| Compound | Space group | Theory | Remark | Result |
|---|---|---|---|---|
| MgCd3Ga5 | Fmm2 | SevenNet-l3i5 (machine-learned potential) | doubtful: it relaxed to a cell whose proportions differ from the given one's by over 8% | maximum phonon frequency at Γ (simulation cell) 173.8 cm⁻¹; mixing energy relative to MgCd8 and MgGa8 in the I4/mmm structure 22.98 meV per atom |
| ordered CsHgBrI1.5Cl0.5 | Pm | SevenNet-0 (machine-learned potential) | doubtful: it relaxed to a cell whose proportions differ from the given one's by over 8% | maximum phonon frequency at Γ (simulation cell) 216.6 cm⁻¹ |
| LaGd2Al3F18 | Immm | r2SCAN | - | maximum phonon frequency at Γ (simulation cell) 670.5 cm⁻¹; highest spin moment of any atom 6.913 μ_B; mixing energy relative to LaAlF6 and GdAlF6 in the Fm-3m structure 3.111 meV per atom |
| Rb2CaZn2Se2S2 | Cm | r2SCAN+D4 | - | maximum phonon frequency at Γ (simulation cell) 321.6 cm⁻¹; mixing energy relative to Rb2CaZn2Se4 and Rb2CaZn2S4 in the C2/m structure 5.470 meV per atom |
| Fr4Na3AgS4 | C2/m | PET-MAD-S 1.6+D3(BJ) (machine-learned potential) | - | maximum phonon frequency at Γ (simulation cell) 308.2 cm⁻¹; mixing energy relative to FrAgS and FrNaS in the Cmcm structure -1.101 meV per atom |
| V12Al3Sn | Fm-3 | SevenNet-l3i5 (machine-learned potential) | - | maximum phonon frequency at Γ (simulation cell) 325.0 cm⁻¹ |
| Sr2PbB3P3O15 | C2 | MACE-MPA-0 (machine-learned potential) | - | maximum phonon frequency at Γ (simulation cell) 1137 cm⁻¹; mixing energy relative to PbBPO5 and SrBPO5 in the P3221 structure -0.325 meV per atom |
| Nb4Co3Rh | Fmm2 | SevenNet-l3i5 (machine-learned potential) | - | maximum phonon frequency at Γ (simulation cell) 208.3 cm⁻¹ |